First-principles data

With r2SCAN+rVV10, we obtain for a cluster of 4 palladium atoms on adsorbate-free CoSi2(111) whose surface is a Si-Co-Si trilayer (lowest-energy structure lying parallel to the surface) a r_min(Pd-Pd) within the cluster of 2.86 angstrom, a nearest-neighbour distance to surface Si of 2.38 angstrom, a net Bader charge of the cluster of -1.56 e, a net Hirshfeld spin moment of the cluster of 0.0 μB and an adhesion energy of the cluster to the support, without cluster relaxation energy (positive = attractive) of 16.24 eV.